compound & space group & system & theory & remark & result \\
\hline
Y4HfN5 & I4/m & (110) surface, 5.3 Å film & DFT-PBEsol & - & D(E) averaged from about 0.2 eV below to about 0.2 eV above E_F 0.356 states/eV per atom \\
SrYAuSe3 & - & (010) surface slab, about 8 Å thick (on the ordered crystal's own axes) & HISS+SOC & - & CBM depth below vacuum 3.44 eV \\
tetragonal CaSnS2 & P4/mmm & - & DFT-r2SCAN & - & V/N 23.9 Å^3/atom \\
In3Ga2N5 & Cm & neutral N interstitial, 30-atom cell, from the pure elements & DFT-HSE06 & doubtful: it includes the strain energy of another functional's geometry & formation energy E_f 3.49 eV \\
tetragonal Sc5FeZn4(110) surface & P4/mmm & 6.8 Å film & DFT-HSE06 & - & workfunction 3.89 eV \\
tetragonal MgC2 & P4_2/mnm & cadmium substitutional on magnesium, 1 in 16 & DD-r2SCANH & - & calculated largest gap near E_F 4.462 eV; calculated energy gap between occupied and unoccupied states 4.462 eV \\
tetragonal NiAg2Cu4 & I4mm & - & MACE-MPA-0 (machine-learned potential) & - & isotropic shear modulus μ (Hill approximation) 28.31 GPa; polycrystalline Young's modulus (Hill) 78.43 GPa; C11 139.7 GPa; C12 88.47 GPa; C13 112.7 GPa; C33 120.3 GPa \\
monoclinic MgGeNb2O8 & Cm & neutral vacant oxygen site (site 4 of 8), 36-atom cell & DFT-HSE06 & - & average outward displacement of the defect's nearest neighbors 0.032 angstrom; largest displacement of a host atom 0.112 angstrom \\